r2SCAN with hybrid band edges predicts that the interface between a-Lu0.7Y0.3O1.5 and GaN (remark: a learned potential made the glass) has a valence band offset (barrier for holes) of 1.295 eV. r2SCAN+rVV10 gives P41212 Ti5Si4(001) on P21/c La2SiO5(010) (remark: this method failed a lab check: work of separation) a work of separation (WoS) of 1.49 J/m^2. r2SCAN meta-GGA gives a-HfO2 covered by crystalline AlW, with 4.5 interfacial O atoms per nm² (remark: a learned potential made the glass; this method failed its lab check) an effective gate work function φm,eff of 3.878 eV. HSE06 hybrid DFT predicts that Sn replacing Ge or Si at the interface between Si0.5Ge0.5 and the Si(111) substrate (1.95×10¹⁴ per cm²) (remark: the alloy is an ordered stand-in) has an E(impurity at interface) − E(impurity in bulk Si) of -0.04 eV, an E(solute at interface) − E(solute in bulk Si0.5Ge0.5) of -0.05 eV, a dopant energy difference (Si0.5Ge0.5 interior minus Si interior) of 0.01 eV and a band offset shift (Si0.5Ge0.5 − Si) of 0.00 eV.